Crystal	Symmetry	System	Method	Remark	Result
Ni5(TeO3)4Cl2	C2/c	-	r²SCAN+U+rVV10	-	computed direct band gap 3.20 eV
ThAg2Cd	Fm-3m, No. 225	-	revTPSS	-	formation energy per atom -0.2 eV/atom
Ba2NiUO6	Fm-3m, No. 225	-	r²SCAN	-	B0 126 GPa
LiAg	I41/amd, No. 141	-	r²SCAN	-	formation energy per atom -0.2 eV/atom
Zr3SnO8	P2, No. 3	-	G₀W₀@r²SCAN (with r²SCAN's spin-orbit coupling added)	-	computed G0W0+SOC direct band gap 5.81 eV; computed G₀W₀+SOC gap difference Eg(direct) − Eg(fundamental) 0.13 eV
Y6Bi5Te	C2/m, No. 12	-	r²SCAN+rVV10	-	cell volume per atom 31 Å^3/atom
Si32C32O	Cm	no spin	r²SCAN	-	computed bandgap 2.6 eV
In2Te2Se	Cc	neutral Se vacancy, Se-rich	r²SCAN+rVV10	-	energy of formation 1.4 eV
Ti5Rh6In	P2/m, No. 10	-	r²SCAN+rVV10	-	B0 203 GPa
MnNb3Se6	P6322, No. 182	-	r²SCAN+rVV10	-	net spin moment 0.4 Bohr magnetons per atom
MnPt5Ge	P4/mmm, No. 123	-	r²SCAN	-	volumetric mass density 16.66 g/cc; energy relative to competing phases 0 meV atom⁻¹; atomisation energy per atom 5.55 eV/atom; Fermi-level density of states 0.54 per eV per atom
(112) Fe6CoAl surface	P4/mmm, No. 123	-	r²SCAN	-	work function φ 4.8 eV
Ti6Ga2C	P4/mmm	-	r²SCAN	-	cell volume per atom 15 Å^3/atom
Zn2PN3	Cmc21	(310) surface, atoms: as cut	band alignment in G0W0 (on r²SCAN's bands)	-	E_vac − E_VBM at the G0W0 level 7.36 eV; depth of the G0W0 quasiparticle conduction band edge below the vacuum level 2.89 eV
AgSn4	Ccce, No. 68	-	r²SCAN	-	shear modulus 10 GPa; Young's modulus E 30 GPa
Mg3N2	Ia-3, No. 206	-	r²SCAN	-	cell volume per atom 12 Å^3/atom
delafossite NdCuO2	-	-	r²SCAN	-	volumetric mass density 5.78 g/cc; energy relative to competing phases 38 meV atom⁻¹
LaY7Ta24N48	Cm	-	r²SCANh	-	computed electronic band gap Eg with SOC included 1.40 eV; volumetric mass density 10.55 g/cc; energy relative to competing phases 62 meV atom⁻¹
Zn2Ti3O8	P63mc, No. 186	-	HSE06	-	net spin moment 0.0 Bohr magnetons per atom
defect chalcopyrite ZnGa2S4	I-4	neutral S vacancy	r²SCAN	-	total magnetic moment change ΔM upon vacancy formation 0.00 Bohr magnetons
TaMoN	P4/nmm	neutral N vacancy	r²SCAN	-	total magnetic moment change ΔM upon vacancy formation 0.00 Bohr magnetons
(103) Ir2ZnAl surface	P4/mmm, No. 123	-	r²SCAN	-	specific surface energy 2.4 J/m2
GaSnO2	R-3m, No. 166	-	r²SCAN	-	surface energy γ of the lowest-energy face in its most stable termination 0.43 J/m2; work function Φ for the most stable facet and termination 3.71 eV
ZnGaAlSe4	I-4, No. 82	-	an optimally tuned hybrid (PBE-based)	-	optimally tuned short-range exact-exchange fraction 34.0 %; spread of the WF selected for tuning 2.41 Å²
Hf2Zr2O	P4/mmm	interstitial S	r²SCAN	-	binding energy of a single interstitial S atom 2.29 eV; volume change on inserting one S atom 14.0 Å³; net spin moment change of the simulation cell after inserting one sulfur atom 0.00 Bohr magnetons
Cu2CdSnSeS3	Cm	interstitial H	a hydrogen-like model (on r²SCAN's band mass)	a hydrogen-like estimate	EC − ED 0.01 eV; deepest defect level measured from the nearest band edge 0.01 eV
InAsTe3	P21/c, No. 14	-	HSE06	-	computed bandgap 1.3 eV
ZrMoN	P4/nmm	dilute V solute	r²SCAN	-	dissolution energy of vanadium -0.67 eV; V dissolution enthalpy under solute-saturated conditions 0.39 eV; misfit volume of V -5.4 Å³
(011) C6Te2F12 surface	P21/c, No. 14	-	r²SCAN+rVV10	-	specific surface energy 0.1 J/m2
(001) NbPdGe surface	Pnma, No. 62	slab: large	r²SCAN	-	ΔE_S* (r2SCAN) -3.218 eV
TiVCu2	P4/nmm, No. 129	-	r²SCAN	-	shear modulus 54 GPa; Young's modulus E 146 GPa
CdZn2Se3	Cc, No. 9	lithium incorporated on the zinc sublattice (LiZn)	derived from HSE06 and from a hydrogen-like model (on r²SCAN+rVV10's band mass)	-	distance from the dopant's acceptor transition level to the nearer of the VBM and CBM 0.08 eV